DFT results

CuMn₄InSe₈ (copper manganese indium selenide) [F4̄3m, No. 216] was studied in r²SCAN, where its net magnetic moment equals 1.1 μB/atom.
FrMnCl₃ (francium manganese chloride) [P6₃/mmc, No. 194] was studied in r²SCAN+U+rVV10, where its net magnetic moment equals 0.0 μB/atom.
Within r²SCAN, YTaFe2 [P4/mmm] is found to have a net magnetic moment of 0.9 μB/atom.
LiMnScF₆ (lithium manganese scandium fluoride) [P3̄1c, No. 163] was studied in r²SCAN+U, where its net magnetic moment equals 0.0 μB/atom.
Within r²SCAN, intermetallic Cr₂Ni₉Cu [P4/mmm, No. 123] is found to have a net magnetic moment of 0.3 μB/atom.
EuOHBr [C2/m, No. 12] was studied in r²SCAN, where its net magnetic moment equals 1.8 μB/atom.
intermetallic MgV₂Ir₃ [P4/mmm, No. 123] was studied in r²SCAN, where its net magnetic moment equals 0.0 μB/atom.
Mo2CoNi [Pmmm] was studied in r²SCAN, where its net magnetic moment equals 0.0 μB/atom.
HgCuH₂F₈ [P1̄, No. 2] was studied in r²SCAN+rVV10, where its net magnetic moment equals 0.0 μB/atom.
intermetallic Ti₂RhAl [F4̄3m, No. 216] was studied in r²SCAN, where its net magnetic moment equals 0.5 μB/atom.
SrAuCrTe₃ (strontium gold chromium telluride) [P2₁/m, No. 11] was studied in r²SCAN+rVV10, where its net magnetic moment equals 0.0 μB/atom.
Within r²SCAN+U, KLi₃Mn₄F₁₂ (potassium lithium manganese fluoride) [Im3̄, No. 204] is found to have a net magnetic moment of 0.0 μB/atom.